Calculations on the Ga$_{Ti}$–Ga$_{Ti}$ center in rutile titania (charge -1, spin 1/2, about C2 symmetry, nucleus: Ti with 6 O at 1.92 to 2.01 Å, 4.53 Å from the atom with the most spin, mean of 2 alike) with r2SCAN on HSE06 geometries (remark: this charge is never the stable one) yield a quadrupole coupling eQVzz/h of ⁴⁷Ti of -19.9 MHz and a net spin on the atom (in its Voronoi cell) of 0.000 electrons.